Computed values

* Si3N4(0001) (β phase, NH2: 6.0 nm⁻², NH: 6.0 nm⁻²), intact adsorbed NbCl5, coverage = 0.67/nm2: r2SCAN on r2SCAN+rVV10 geometries ΔE_vac relative to the adsorbate-free surface 1.11 eV
* Si(100)-(2×1), with one H on each dimer atom, intact adsorbed TaCl5, coverage 0.85 per nm²: r2SCAN on r2SCAN+rVV10 geometries ΔE_vac relative to the adsorbate-free surface 0.36 eV
* hydroxylated monoclinic ZrO2(-111), with 4.5 bridging OH per nm², reacted SiH2I2 (split into SiH2 (on O and Zr), I (on Zr) and I (with no bond to the surface)), coverage 0.75 per nm²: r2SCAN on r2SCAN+rVV10 geometries (remark: other products may be lower) ΔE_vac relative to the adsorbate-free surface 1.29 eV
* non-crystalline SiO2 carrying 4.1 OH per nm² of surface, reacted Zr(NMe2)4 (turned into C8H26N4Zr (with H2 from the slab, on O)), coverage = 0.69/nm2: r2SCAN on r2SCAN+rVV10 geometries (remark: one small patch, and a learned potential made the glass; the surface is metastable, as it has a lower form; other products may be lower) ΔE_vac relative to the adsorbate-free surface -1.02 eV